Calculated properties

Crystal; Space group; System; Functional; Remark; Formation energy [eV]
AsBrCr; R3m, rhombohedral; neutral C_{i}, 24-atom host supercell, chemical potentials taken from the elemental phases; PBE; doubtful: it includes the strain energy of another functional's geometry; 1.99
AsCa2H; P4/mmm, tetragonal; neutral V_{As}, 32-atom host supercell, chemical potentials taken from the elemental phases; PBEsol; -; 3.61
In3Al3AsSb5; Pm; neutral As-on-Sb antisite (site 4 of 5), 24-atom cell, from the pure elements; PET-OMAD-S (machine-learned potential); -; -0.32
CGe3; P3m1, trigonal; neutral V_{C}, 36-atom simulation cell, Ge-rich chemical potentials; MACE-MPA-0 (machine-learned potential); -; 0.21
AlGaF6; P4/mmm; neutral Al interstitial, 32-atom cell, from the pure elements; PBE; doubtful: it includes the strain energy of another functional's geometry; 4.13
TlInS2-II; R-3m; neutral In vacancy, 28-atom cell, from the pure elements; optB86b-vdW; doubtful: it includes the strain energy of another functional's geometry; 4.07
IrLaSi3; I4mm, tetragonal; neutral La_{i}, 25-atom host supercell, chemical potentials taken from the elemental phases; r²SCAN; doubtful: it includes the strain energy of another functional's geometry; 6.84
hexagonal lanthanum(III) oxide; P-3m1, trigonal; neutral V_{La}, 30-atom simulation cell, La-rich chemical potentials; PBEsol; -; 12.65